DFT results

| Formula | Space group | System | Method | Remark | Result |
|---|---|---|---|---|---|
| Ga4Mn | No. 229 | aluminum replacing manganese, on 1 of 8 sublattice sites | DFT (PBEsol) | doubtful | M_tot per cell 0.803 μ_B |
| scandium orthoaluminate perovskite | No. 62 | strontium replacing scandium, on 1 of 8 sublattice sites | DFT (PBEsol) | - | M_tot per cell 0.931 μ_B; maximum local spin moment 0.118 μ_B |